Compound & Symmetry & Theory & Result \\
\hline
TiSnSi2O8 & P3 & DFT-PBE & density 2.486 g/cm³; mean distance to the nearest neighbour 1.712 Å; lattice constant a 5.338 Å; lattice constant c 9.492 Å; mean distance from the Ti site to its 4 nearest neighbours 1.816 Å \\
CuSnO2 & I4mm & PBE+D3(BJ) & density 5.669 g/cm³; mean distance to the nearest neighbour 2.058 Å; lattice constant a 3.844 Å; lattice constant c 8.495 Å; mean distance from the Cu site to its 4 nearest neighbours 2.014 Å \\
Mg$_2$Zn & R32 & DFT-PBE & density 3.195 g/cm³; mean distance to the nearest neighbour 2.983 Å; lattice constant a 5.311 Å; lattice constant c 14.55 Å; shortest distance from Zn to another atom 2.978 Å \\
Pt$_3$IrGeSi$_3$ & Pm & DFT-PBE & density 12.54 g/cm³; mean distance to the nearest neighbour 2.432 Å; lattice constant a 5.600 Å; lattice constant b 3.642 Å; lattice constant c 6.065 Å; β of the conventional cell 90.41 ° \\